First-principles data

mTASK gives rhombohedral gallium aluminum antimonide (GaAl6Sb7) in R3m a calculated maximum bandgap in the neighbourhood of the Fermi energy of 1.511 eV and a calculated HOMO-LUMO energy gap ΔE_HL of 1.511 eV.
v2-sregTM predicts that Ni substituting for Pt in PtAuAgZn in P4mm (1 in 8) has a density of states within about 0.4 eV of the Fermi energy of 0.301 states/eV per atom.
HSE06 gives the (101) surface of LuAg4 in I4/m (10.5 Å film) (remark: doubtful) a density of states within about 0.2 eV of the Fermi energy of 0.399 states/eV per atom.
HSE06 predicts that the (11-20) facet of trigonal strontium magnesium phosphide (SrMg2P2) in P-3m1 (6.4 Å film) has a calculated E_g^dir of 1.829 eV.
HISS gives the (100) surface of Ag2Ga2SSe3 in C2 (16.3 Å film) a VBM depth below vacuum of 7.12 eV.
SevenNet-l3i5 (machine-learned potential) predicts that the (100) surface of YbCu2Si2 in I4/mmm (5.9 Å film) has a surface formation energy of 1.17 J m-2.
r2SCAN gives orthorhombic silver zinc fluoride (Ag2ZnF5) in Cmcm a ΔE_f of -1.68 eV atom⁻¹.
HSE06 gives K2TlInAu4I8 in P222 (remark: doubtful: the cell and its end members may not have kept one structure) an E_mix (ref. KTlAu2I4 and KInAu2I4, both I222) of 0.071 meV/atom.
SevenNet-l3i5 (machine-learned potential) gives CsK2AsO4 in I-42m (remark: without LO-TO splitting) a top zone-centre optical mode of 745 1/cm.
r2SCAN gives a neutral Ge interstitial in cubic sodium indium germanide (NaInGe) in F-43m (24-atom cell, from the pure elements) an E_f of 2.28 eV.
r2SCAN+D3(BJ) predicts that an I substitutional on Te in tetragonal Si1 Te1 V1 in P4/nmm (1 in 8) has an energy of substitution of 0.22 eV.
r2SCAN gives a neutral Ca vacancy in monoclinic calcium palladium phosphide (CaPd2P2) in P2/m (30-atom cell) a density of states within about 0.4 eV of the Fermi energy of 0.367 states/eV per atom.
rVV10 predicts that monoclinic Bi1 Ga1 Ge3 Te6 in Cm (remark: doubtful: the average over energy may be far from the value at the Fermi level itself, and can even change the other way) has a density of states within about 0.4 eV of the Fermi energy of 0.370 states/eV per atom.
r2SCAN predicts that hexagonal B1 P2 Ru3 Sc3(10-10) in P-62m (16.9 Å film) has a work function of 3.63 eV.
N12 gives tetragonal Se2 Te1 Zn3 in I-4m2 a m_h* (harmonic average over directions) of 0.215 m_0.
r2SCAN+rVV10 gives Mg substituting for Ag in Ag2CdSiS4 in Pmn21 (1 in 8) an energy of substitution of -0.88 eV.